Calculated properties

## Y₂BiSb₃O₈Br₂ (space group I4mm)
GGA-PBEsol results
volume: 16.1 Å³/atom

## In₂AlAs₃ (space group P3m1)
GGA-PBEsol results
calculated smallest direct gap: 0.153 eV

## wurtzite InAs (space group P63mc), (10-10) surface, 14.9 Å film
GGA-PBE results
ionization potential: 4.81 eV
lab value: InAs (F-43m): ionisation energy = 5.31 eV (photothreshold)

## TaMoS₄ (space group P6̄m2), ε_biaxial = -1.2%, strain plane (0001)
DFT-LDA results
remark: doubtful
density of states within about 0.4 eV of the Fermi level: 0.329 states/eV per atom

## SnBiSbTe₄ (space group R3m)
SCAN results
remark: doubtful: the gap is so narrow that the bands may be inverted
hole mass (harmonic mean over directions): 0.049 m_e

## In₃AlGa₂Se₆, 2D form
GGA-PBEsol results
mean distance to the nearest neighbour: 2.512 Å
height between the outermost atoms: 5.288 Å
lattice constant a: 3.857 Å
lattice constant b: 20.09 Å
mean distance from Ga to its 4 nearest neighbours: 2.480 Å
mean distance from Al to its 4 nearest neighbours: 2.502 Å

## ilmenite-type MnSnO₃, neutral point defect V_O, 40-site supercell
GGA-PBE results
net spin moment of the cell: 0.000 μB
largest spin moment on one atom: 4.051 μB

## kagome FeGe, neutral point defect V_Ge (site 1 of 2), in the germanium-rich limit, using a cell of 36 atoms
MACE-MPA-0 (machine-learned potential) results
formation energy: 2.41 eV

## Sn2Si4CGe5 (space group P1), Bi substituting for Sn (site 1 of 2), 1 in 4
r²SCAN results
density of states within about 0.4 eV of the Fermi level: 0.130 states/eV per atom

## LaSi₂NbO₈ (space group I4̄m2)
GGA-PBEsol results
volume: 11.8 Å³/atom

## CdIn (space group P4/nmm), (110) surface, 6.7 Å film
GGA-PBEsol results
work function: 4.17 eV

## MnCoP (space group Pnma), point defect B_P, 25% B-doped
r²SCAN results
density of states within about 0.4 eV of the Fermi level: 0.401 states/eV per atom
spin polarisation near the Fermi level: -33.92 %
net spin moment of the cell: 14.08 μB
largest spin moment on one atom: 3.289 μB

## 6R-TaS2 (space group R3m), P substituting for S (site 4 of 4), 1 in 16
r²SCAN results
density of states within about 0.4 eV of the Fermi level: 0.483 states/eV per atom

## Sn (space group Cmce), (001) surface, 9.7 Å film
GGA-PBE results
surface energy: 0.30 J/m2
lab value: Sn (phase not stated): mean surface energy = 0.685 J/m² (at high temperature, zero creep)

## Ga2NAs (space group P3m1), (11-20) surface, 5.4 Å film
r²SCAN results
remark: doubtful: it includes the strain energy of another functional's geometry
surface energy: 0.43 J/m2

## ThN, thin film exposing the (001) face, with a thickness of about 13 Å
r²SCAN results
remark: doubtful
work function: 1.79 eV

## SiGe (space group P6̄m2), point defect Fe_Si, 1/18 substitution
GGA-PBE results
substitution energy: 2.03 eV

## BiSbSe₃ (space group R3m), 2D form, 2L
PBEsol+D3 results
remark: doubtful
ionization potential: 5.41 eV

## NiCoSi₄ (space group R3̄m)
GGA-PBE results
volume: 13.0 Å³/atom

## SnSi₄C₃Ge₂ (space group P3m1), neutral point defect Si_Ge (3-fold site), relative to the pure elements, supercell of 30 atoms
GGA-PBE results
formation energy: -0.27 eV

## MnFePdPt₅ (space group Amm2)
MACE-MPA-0 (machine-learned potential) results
bulk modulus: 225 GPa

## Cs₂HfCl₆ (space group Fm3̄m)
GGA-PBEsol results
formation energy: -2.10 eV/atom

## Ag₂LiCl₂Br (space group P3m1)
GGA-PBEsol results
lattice constant a: 3.847 Å
lattice constant c: 9.402 Å

## L12 PtNi₃, neutral point defect V_Ni, in the nickel-rich limit, using a cell of 32 atoms
r²SCAN results
remark: doubtful: it includes the strain energy of another functional's geometry
formation energy: 1.44 eV